Computed values

formula	symmetry	case	method	result
Al5S6	C2/m, No. 12	-	OFR2	N(E) within ~0.4 eV of EF 0.239 states/eV per atom
Nb15Al	Pm-3m, No. 221	-	PBEsol	N(E) within ~0.4 eV of EF 1.142 states/eV per atom
AlVO3	C2/m	spins 120° spiral	PBEsol	N(E) within ~0.4 eV of EF 0.522 states/eV per atom; highest spin moment of any atom 1.573 Bohr magnetons; total energy difference ΔE relative to the FM-initialised state 70.73 meV per V atom
TiAlO3	Pnma, No. 62	+3% uniaxial strain along [010]	PBEsol	N(E) within ~0.4 eV of EF 0.422 states/eV per atom; spin polarization near EF 97.26 %; highest spin moment of any atom 0.901 Bohr magnetons; E_strained − E_unstrained 3.513 meV/atom; tension-positive uniaxial stress 4.346 GPa
Ta2TiNb12	I4/m, No. 87	-0.75% uniaxial strain along [001]	HSEsol	N(E) within ~0.4 eV of EF 1.188 states/eV per atom
Nb4Ru4CN3	I4mm	-	r2SCAN+rVV10	N(E) within ~0.4 eV of EF 0.602 states/eV per atom
ordered Sn0.5Ge0.4375Si0.0625	P3m1, No. 156	+1.5% biaxial strain in the (11-20) plane	TM	N(E) within ~0.4 eV of EF 0.151 states/eV per atom
Ti6Fe2Co3Ir	I4mm, No. 107	-4.5% biaxial strain in the (110) plane	PBEsol	N(E) within ~0.4 eV of EF 0.991 states/eV per atom; spin polarization near EF 3.13 %; highest spin moment of any atom 0.245 Bohr magnetons; E_strained − E_unstrained 38.05 meV/atom; direction-averaged in-plane stress σip (positive for tension) -9.162 GPa
InGa3Sb3As7	R3m	-	PBEsol	N(E) within ~0.4 eV of EF 0.287 states/eV per atom
ordered Hf0.2Zr0.8SeTe	P3m1, No. 156	+1.5% uniaxial strain along [1-100]	HSE06	N(E) within ~0.4 eV of EF 0.150 states/eV per atom
Ga13C2	R-3m, No. 166	-	BEEF-vdW	N(E) within ~0.4 eV of EF 0.307 states/eV per atom
Zr4Ti4CuAg3	Cm, No. 8	+3% biaxial strain in the (010) plane, other dimensions held	PBEsol	N(E) within ~0.4 eV of EF 0.912 states/eV per atom; E_strained − E_unstrained 24.23 meV/atom; direction-averaged in-plane stress σip (positive for tension) 6.847 GPa
Co2PtCu8	C2/m	-	PBEsol+SOC	N(E) within ~0.4 eV of EF 0.720 states/eV per atom; highest spin moment of any atom 1.595 Bohr magnetons; max. abs. orbital moment on a single atom 0.138 Bohr magnetons
TiW4Si3C8	P3m1, No. 156	-	PBEsol	N(E) within ~0.4 eV of EF 0.447 states/eV per atom
Nb3HfO8	Pmmm, No. 47	-1% uniaxial strain along [100]	r2SCAN	N(E) within ~0.4 eV of EF 0.397 states/eV per atom; E_strained − E_unstrained 0.937 meV/atom; tension-positive uniaxial stress -2.573 GPa
Cr2OTeCl2	Pmmn, No. 59	at 1 GPa	MS-B86bl	N(E) within ~0.4 eV of EF 0.357 states/eV per atom; spin polarization near EF 85.73 %; highest spin moment of any atom 3.506 Bohr magnetons
La6Sn3O2	I4/mmm, No. 139	+0.8% biaxial strain in the (001) plane	r2SCAN	N(E) within ~0.4 eV of EF 0.501 states/eV per atom; E_strained − E_unstrained 1.352 meV/atom; direction-averaged in-plane stress σip (positive for tension) 0.938 GPa
ordered Sn3.5Si2.5Pb	R3m, No. 160	on the lattice of Sn7Ge2Si5	BEEF-vdW	N(E) within ~0.4 eV of EF 0.165 states/eV per atom
NbPtAg3Pd	Pm, No. 6	Pm order	r2SCAN-L	N(E) within ~0.4 eV of EF 0.662 states/eV per atom
Ag3AlF8	C222, No. 21	-1% uniaxial strain along [100]	r2SCAN	N(E) within ~0.4 eV of EF 0.491 states/eV per atom; E_strained − E_unstrained 0.261 meV/atom; tension-positive uniaxial stress -0.292 GPa
TaW2Mo5	P42/mmc	-	WC	N(E) within ~0.4 eV of EF 0.506 states/eV per atom
HfTa2Co3Zn6	Cmm2, No. 35	-	PBEsol	N(E) within ~0.4 eV of EF 0.610 states/eV per atom; modulus of rigidity (Hill average) 64.82 GPa; Young's modulus (Voigt–Reuss–Hill average) 169.6 GPa; Poisson's ratio νH in the Hill approximation 0.308; polycrystalline longitudinal sound velocity 4.597 km/s; polycrystalline shear wave velocity 2.419 km/s
Pt3AgCu4In4	P3m1	on the lattice of Ni3AgCu4In4	PBEsol	N(E) within ~0.4 eV of EF 0.300 states/eV per atom
ZrAuAl	Pnma, No. 62	-	r2SCAN	N(E) within ~0.4 eV of EF 0.640 states/eV per atom
Ni9BiSb2O3	P-3m1	-	PBEsol	N(E) within ~0.4 eV of EF 0.781 states/eV per atom
BeCu2SnSe4	Ama2, No. 40	-	mTASK	N(E) within ~0.4 eV of EF 0.293 states/eV per atom
HfPb	Cmcm	-	MS-PBEl	N(E) within ~0.4 eV of EF 0.503 states/eV per atom
Zr3NbMg2C2	P-3m1, No. 164	P3m1 order with 0% unlike pairs	OFR2	N(E) within ~0.4 eV of EF 0.691 states/eV per atom
ordered Mg6AgAl0.5Ga0.5	Cmmm, No. 65	-0.5% biaxial strain in the (001) plane	PBEsol	N(E) within ~0.4 eV of EF 0.379 states/eV per atom; E_strained − E_unstrained 0.161 meV/atom; direction-averaged in-plane stress σip (positive for tension) -0.276 GPa
Sn6Se5	C2/m	-	HSE06	N(E) within ~0.4 eV of EF 0.271 states/eV per atom
WAs	Cmcm, No. 63	+3% biaxial strain in the (001) plane, other dimensions held	PBEsol	N(E) within ~0.4 eV of EF 0.599 states/eV per atom; E_strained − E_unstrained 38.40 meV/atom; direction-averaged in-plane stress σip (positive for tension) 12.17 GPa
MnFe5Pt6	Cmmm, No. 65	on the lattice of MnFe5Ni6	r2SCAN	N(E) within ~0.4 eV of EF 0.573 states/eV per atom; spin polarization near EF -9.12 %; highest spin moment of any atom 3.383 Bohr magnetons